Task: estimate the DFT (r2SCAN) result for CePa4O10 (I4/mmm).
Answer: mean Bader basin volume (Ce) 16.6 Å³, mean Bader basin volume (Pa) 16.0 Å³ and mean Bader basin volume (O) 12.3 Å³

Q: What does r²SCAN+rVV10 shifted to the HSE06 gap give for rhombohedral Rb4La3UTe8 (R-3m, no. 166)?
A: The computed onset above band gap is 0.05 eV, the onset of direct absorption at 10 per μm is 3.41 eV, the direct absorption at 589 nm is 2.1 per μm and the efficiency of an ideal solar cell 0.5 μm thick by direct absorption is 26.3 %.

Q: What does r²SCAN+rVV10 give for monoclinic MoBi2S (C2/m, no. 12)?
A: The reflectance (450 nm) is 51 %, the reflectance (550 nm) is 54 %, the reflectance (633 nm) is 55 % and the reflectance (650 nm) is 55 %.

Task: estimate the DFT (r2SCAN) result for monoclinic WRh2Pt4 (C2/m, no. 12).
Answer: computed band gap 0.00 eV